a mean-field microkinetic model on r²SCAN+rVV10//rev-vdW-DF2 (worse than guessing on published processes) predicts that thermal ALD of Al3Ti on Al-terminated Al3Ti(110) from Ti(N(CH3)2)3Cp, then AlH(CH3)2 (doses: 10 Pa for 2 s then 100 Pa for 10 s, with 5 s purges) (remark: this model missed its lab check; the model has no sink for the precursor's carbon, so any that stays limits growth; the cycles deposit an excess of the co-reactant's metal, with solid AlN favoured; the co-reactant alone keeps depositing its own metal; not yet steady) has a net Al growth per cycle (200 °C) of 33 atoms/nm² and a net Al growth per cycle (300 °C) of 1300 atoms/nm². a mean-field microkinetic model on r²SCAN+rVV10//rev-vdW-DF2 (worse than guessing on published processes) gives ABC-type thermal ALD of NiAl (A = Ni(Me-amd)2, B = AlI3, C = H2) on NiAl(100) with Al termination (doses: 10 Pa for 2 s then 100 Pa for 10 s then 100 Pa for 10 s, with 5 s purges, Me-amd: N,N'-dimethylacetamidinate) (remark: this model missed its lab check; growth from the precursor alone may be false; the precursor already loosens a ligand as it lands; the model has no sink for the precursor's carbon, so any that stays limits growth; self-limited growth, off the film's composition, with solid C favoured; growth that counts as self-limited may still rise with the dose) a net Al growth per cycle (300 °C) of 0.023 atoms/nm², a net Ni growth per cycle (300 °C) of 9.1 atoms/nm², a net Al growth per cycle (400 °C) of 0.14 atoms/nm² and a net Ni growth per cycle (400 °C) of 0.65 atoms/nm².